Simulation summary

Ge(111):Cl with one Cl on every top-layer Ge atom, plus 4.8 adsorbed Cl per nm², reaction 1/2 Cl2(g) → Cl(surface), simulation cell with a 1.25 nm² cross-section parallel to the surface by rev-vdW-DF2//r2SCAN+rVV10 (remark: r2SCAN+rVV10 missed its lab check on metals; a rebuilt layer, which a real surface needn't reach) => integral reaction energy at this coverage, averaged from zero coverage -0.97 eV, incremental reaction energy, averaged from 3.2 per nm² up to this coverage -1.25 eV
F-covered ZrN(100) at a coverage of 4.8 F atoms/nm², starting from the clean surface, reaction 1/2 F2(g) → F(surface), simulation cell with a 0.84 nm² cross-section parallel to the surface by rev-vdW-DF2//r2SCAN+rVV10 (remark: not checked against measurements) => integral reaction energy at this coverage, averaged from zero coverage -4.81 eV, incremental reaction energy, averaged from 2.4 per nm² up to this coverage -4.73 eV
silver (111) surface, bare before adsorption, with 3.5 × 10¹⁴ O atoms/cm² adsorbed, reaction 1/2 O2(g) → O(surface), simulation cell with a 0.86 nm² cross-section parallel to the surface by r2SCAN+rVV10 (remark: this method missed its lab check) => integral reaction energy at this coverage, averaged from zero coverage -0.60 eV, incremental reaction energy, averaged from 1.2 per nm² up to this coverage -0.58 eV
4H-SiC(0001), with one H on each top Si atom, after replacing 3.1 H per nm² by I, reaction H(surface) + HI(g) → I(surface) + H2(g), 0.98 nm² cell by r2SCAN+rVV10 (remark: this method missed its lab check on metals; on the hexagonally stacked one of this polytype's two terraces) => integral reaction energy at this coverage, averaged from zero coverage -0.85 eV, incremental reaction energy, averaged from 1.0 per nm² up to this coverage -0.85 eV
gold (111) surface, bare before adsorption, with 27.5 × 10¹⁴ F atoms/cm² adsorbed, reaction F(g) → F(surface), simulation cell with a 0.87 nm² cross-section parallel to the surface by rev-vdW-DF2//r2SCAN+rVV10 (remark: r2SCAN+rVV10 missed its lab check; a rebuilt layer, which a real surface needn't reach) => integral reaction energy at this coverage, averaged from zero coverage -2.69 eV
reconstructed, initially clean β-Si₃N₄(0001) surface with 12.0 adsorbed H atoms per nm², reaction H(g) → H(surface), simulation cell with a 1.50 nm² cross-section parallel to the surface by RPBE//r2SCAN+rVV10 (remark: not checked against measurements; a rebuilt layer, which a real surface needn't reach; its edge-sharing tetrahedra may be unusually reactive) => integral reaction energy at this coverage, averaged from zero coverage -3.33 eV
initially clean rutile GeO₂(110) with 8.4 O atoms per nm² each replaced by 2 F atoms, reaction O(surface) + 2 HF(g) → 2 F(surface) + H2O(g), simulation cell with a 1.07 nm² cross-section parallel to the surface by RPBE//r2SCAN+rVV10 (remark: not checked against measurements; sensitive to the slab's thickness) => integral reaction energy at this coverage, averaged from zero coverage -0.56 eV, incremental reaction energy, averaged from 5.6 per nm² up to this coverage -0.52 eV
rhodium (111) surface, bare before adsorption, with 16.1 × 10¹⁴ N atoms/cm² adsorbed, reaction N(g) → N(surface), simulation cell with a 0.75 nm² cross-section parallel to the surface by rev-vdW-DF2//r2SCAN+rVV10 (remark: r2SCAN+rVV10 missed its lab check; a rebuilt layer, which a real surface needn't reach; r2SCAN+rVV10's magnetism here may be an artefact) => integral reaction energy at this coverage, averaged from zero coverage -4.72 eV
initially bare Pd(100), after adsorbing 6.6 Cl per nm², reaction Cl(g) → Cl(surface), 1.21 nm² cell by rev-vdW-DF2//r2SCAN+rVV10 (remark: r2SCAN+rVV10 missed its lab check; its electronic state is in doubt; r2SCAN+rVV10's magnetism here may be an artefact) => integral reaction energy at this coverage, averaged from zero coverage -3.17 eV
initially bare GaN(101̄0), after replacing 1.0 N per nm² by 3 Br each, reaction N(surface) + 3 HBr(g) → 3 Br(surface) + NH3(g), simulation cell with a 0.99 nm² cross-section parallel to the surface by HSE06//r2SCAN+rVV10 (remark: not checked against measurements) => integral reaction energy at this coverage, averaged from zero coverage -4.26 eV
niobium (110) surface, bare before adsorption, with 3.3 × 10¹⁴ O atoms/cm² adsorbed, reaction O(g) → O(surface), simulation cell with a 0.92 nm² cross-section parallel to the surface by r2SCAN+rVV10 (remark: this method missed its lab check) => integral reaction energy at this coverage, averaged from zero coverage -8.09 eV
hydroxylated (111) surface of bixbyite Y₂O₃ with 3.1 bridging OH groups per nm², following adsorption of 0.5 HCl per nm², reaction HCl(g) → HCl(surface, split or whole), simulation cell with a 1.94 nm² cross-section parallel to the surface by RPBE//r2SCAN+rVV10 (remark: not checked against measurements) => integral reaction energy at this coverage, averaged from zero coverage -2.18 eV
(2×1) O/W(110) surface (1/2 ML O in 3-fold hollows) with an additional 21.2 adsorbed F per nm², reaction F(g) → F(surface), simulation cell with a 1.13 nm² cross-section parallel to the surface by RPBE//r2SCAN+rVV10 (remark: r2SCAN+rVV10 missed its lab check; a rebuilt layer, which a real surface needn't reach) => integral reaction energy at this coverage, averaged from zero coverage -3.98 eV
rearranged form of fluorinated α-Al2O3(1-102), with terminal F and bridging F, after adsorbing 3.3 HF per nm², reaction HF(g) → HF(surface, split or whole), simulation cell with a 1.22 nm² cross-section parallel to the surface by RPBE//r2SCAN+rVV10 (remark: not checked against measurements; a rebuilt layer, which a real surface needn't reach) => integral reaction energy at this coverage, averaged from zero coverage -0.95 eV, incremental reaction energy, averaged from 1.6 per nm² up to this coverage -1.05 eV
initially bare diamond(100), with symmetric dimers (2×1), after adsorbing 2.0 Cl per nm², reaction 1/2 Cl2(g) → Cl(surface), 1.01 nm² cell by rev-vdW-DF2//r2SCAN+rVV10 (remark: r2SCAN+rVV10 missed its lab check on metals; r2SCAN+rVV10's magnetism here may be an artefact) => integral reaction energy at this coverage, averaged from zero coverage -2.13 eV
α-quartz SiO2(10-10) with 7.6 vicinal silanols per nm², after adsorbing 6.1 HF per nm², reaction HF(g) → HF(surface, split or whole), simulation cell with a 1.31 nm² cross-section parallel to the surface by rev-vdW-DF2//r2SCAN+rVV10 (remark: not checked against measurements) => integral reaction energy at this coverage, averaged from zero coverage -0.75 eV, incremental reaction energy, averaged from 4.6 per nm² up to this coverage -0.69 eV